We ran HSE06 on r²SCAN geometries on a Zn atom (neighbours O at 1.92, 1.92, 2.08 and 2.09 Å; nearest metal In at 3.21 Å; 2.5 Å from the defect) at interstitial H (charge +1; as a hydroxyl; nearest metals Zn at 2.5 Å, Zn at 2.5 Å, Zn at 2.5 Å, Ga at 3.2 Å and Ga at 3.2 Å) in amorphous phase of In-Ga-Zn-O with 1:2:1 cation stoichiometry (remark: such values missed their lab check; a learned potential made the glass) and found that its ⁶⁷Zn quadrupole coupling C_Q (eQV_zz/h) is -29.5 MHz and its quadrupole asymmetry parameter η is 0.25.